With r²SCAN+rVV10, we obtain for In2Ga2Se3Te [P3m1] a conduction-band effective mass of 0.09 mₑ.

Calculations on Ga2AlIn3N6 [#157] (ε_[0001] = +3%, uniaxial) with PBE0@PBE yield a theoretical direct band gap of 2.013 eV.

Calculations on ordered Ge0.25Si0.75 [#156] ((10-10)-plane biaxial strain: -1%) with HSE yield a theoretical direct band gap of 1.178 eV.

With GGA-PBEsol, we obtain for ilmenite NaSbO3 [R-3] (-0.5% biaxial strain in the (0001) plane) a strain component in the direction normal to (0001) of 0.304 %.